RuRh₂Pd in P4/mmm | r2SCAN | density of states within about 0.2 eV of the Fermi level: 1.115 states/eV per atom | mean Fermi velocity: 4.551 10⁵ m/s
Hf₂TiNi in P4/mmm | PBEsol (remark: without LO-TO splitting) | top optical phonon: 237 cm⁻¹
LaAuS₂ in C2/m, La-site Hf (Hf_La), 1-in-9 replacement | HSE06 (remark: doubtful: it includes the strain energy of another functional's geometry) | substitution energy: 2.82 eV
Ta₄Mo₃ in C2/m, (100) slab, 15.2 Å thin film | r2SCAN+rVV10 (remark: doubtful: it includes the strain energy of another functional's geometry) | surface energy: 3.34 J/m²
Ti₃NSe in Cmcm, (110) slab, 12.2 Å thin film | LDA | work function: 3.56 eV
TiS5 in Cmcm, sheet, 3 layers | r2SCAN+D3(BJ) (remark: doubtful) | work function: 5.24 eV
RbHS in R3m, (112̄0) slab, 10.3 Å thin film | PBEsol (remark: doubtful: this method may have relaxed the cell to another structure than the given one) | ionization potential: 4.63 eV
CdAs₂ in Pna2₁ | LDA | calculated band gap: 0.85 eV [experimental value: CdAs2 (tetragonal, I4122): band gap = 1.0 eV]
La₃Pt₂Pd₂Ge₄ in Immm | PBEsol | density of states within about 0.4 eV of the Fermi level: 0.673 states/eV per atom
Co₁₂Al₁₁CdSi₆ in P31m | BLYP | density of states within about 0.4 eV of the Fermi level: 0.600 states/eV per atom
RuCoPbO6 in P312, (11-20) surface, 7.6 Å film | PBEsol (remark: doubtful) | density of states within about 0.2 eV of the Fermi level: 0.444 states/eV per atom | spin polarisation near the Fermi level: -58.83 % | largest spin moment on one atom: 1.618 μB
V4FeCo3Pt2Ni6 in C2 | r2SCAN | calculated band gap: 0.00 eV
NiCuZnAl in F4̄3m, (110) slab, 4.1 Å thin film | r2SCAN | surface energy: 1.51 J/m²
ordered Mg₀.₅Cd₀.₅S₀.₅Se₀.₅ in P3m1, (112̄0) slab, 6.3 Å thin film | LDA | calculated smallest direct gap: 2.236 eV
ilmenite NiTiO3 in R-3, Bi substituting for Ti, 25% Bi | LDA (remark: not the ground state) | net spin moment of the cell: 7 μB | largest spin moment on one atom: 1.466 μB
MoSi₂C₃ in P6₃mc, neutral C on the Si site (C_Si) (site 1 of 2), 48 atoms per supercell | r2SCAN | mean outward shift of the defect site's first shell of neighbours: -0.194 Å | largest shift of a host atom: 0.196 Å
K₂CuCoH₆ in P3̄m1 | SevenNet-l3i5 (machine-learned potential) | energy of formation: -0.16 eV per atom
Rb₂Cu₂ZrS₄ in C2/m | PBEsol | bulk modulus: 50 GPa
Ag2Cu in C2/m | SG4 | density of states within about 0.4 eV of the Fermi level: 0.296 states/eV per atom
Ba₃RuCu₂O₉ in P3̄m1, neutral O vacancy (V_O) (next to 2 Cu), 30-atom host supercell, chemical potentials taken from the elemental phases | MACE-MPA-0 (machine-learned potential) | defect formation energy: 0.34 eV
Cu₈Ge in I4/mmm, Cu-site Co (Co_Cu) (next to 10 Cu and 2 Ge), 1-in-24 replacement | PBEsol | lattice constant a: 7.601 Å | lattice constant c: 3.627 Å | mean distance from the doped site to its 12 nearest neighbours: 2.536 Å | change in volume per atom: -0.535 %
Zr₂Sn₃S₁₀ in P3̄m1, neutral Sn vacancy (V_Sn) (site 2 of 2), 45-atom host supercell, chemical potentials taken from the elemental phases | HSE06+D3(BJ) (remark: doubtful: it includes the strain energy of another functional's geometry) | defect formation energy: 3.56 eV
MnNi5P in P4/mmm, Cu substituting for Ni (11-fold site), 1 in 20 | PBEsol | substitution energy: 0.62 eV
Rb₅AgSb₂ in R3̄m, neutral Sb vacancy (V_Sb), 32 atoms per supercell | DD-RSH-CAM (remark: doubtful) | calculated widest gap near the Fermi level: 0.807 eV | net spin moment of the cell: 1 μB